Simulation summary

ScAl [Pm-3m], free-standing 1.19 nm thick (110) film, 5 atomic layers, 300 K, current along [001], by projection on atomic spheres by r²SCAN → fraction of the ballistic conductance carried by layer 1 from the top (Al/Sc) 22.6 %, fraction of the ballistic conductance carried by layer 2 from the top (Al/Sc) 17.5 %, fraction of the ballistic conductance carried by layer 3 from the top (Al/Sc) 19.8 %
W [Im-3m], free-standing 1.12 nm thick (110) film, 5 atomic layers, with 7 Cl atoms/nm² adsorbed in an ordered layer on the top face, 300 K, current along [1-1-1], by projection on atomic spheres by r²SCAN (remark: the adsorbed atoms are so close that they probably repel and overlap) → relative contribution of adsorbed chlorine to the ballistic conductance 1.9 %, relative contribution of atomic layer 1 from the top to the ballistic conductance 24.6 %, relative contribution of atomic layer 2 from the top to the ballistic conductance 13.7 %, relative contribution of atomic layer 3 from the top to the ballistic conductance 14.3 %, relative contribution of atomic layer 4 from the top to the ballistic conductance 14.1 %, relative contribution of atomic layer 5 from the top to the ballistic conductance 31.5 %